Computed values

1. Sc5RhAu4 [P4/mmm], (110) surface, 9.4 Å film: HSE12s work function Φ 3.74 eV
2. IrCo (001) [I4$_1$/amd], 7.4 Å film: DFT-PBEsol work function Φ 5.37 eV
3. Mg$_2$CuNiGe$_2$, (010) slab, about 12 Å thick ({001} on the underlying tetragonal axes), with In for the outermost Mg: hybrid DFT (HSE06) work function Φ 4.35 eV
4. IrCu$_3$ (100) [P4/nmm], 4.0 Å film: DFT-PBEsol work function Φ 4.73 eV
5. BaCuSi (11$\bar{2}$0) [P$\bar{6}$m2], 6.2 Å film: DFT (LDA) work function Φ 2.97 eV
6. NiAs-type TiSe [P63/mmc], (11-20) surface, 6.7 Å film: r2SCAN+SOC work function Φ 4.02 eV
7. Y$_4$CoPd (010) [C2/c], 13.1 Å film: hybrid DFT (HSE06) work function Φ 3.00 eV
8. Pd$_3$Ag$_2$Sn (010) [Cmmm], 18.4 Å film: r2SCAN+SOC work function Φ 4.39 eV